{"formula": "Cu2CoSiO5", "sg": "C2/m", "xc": "r2SCAN+U", "bulk modulus [GPa]": 126}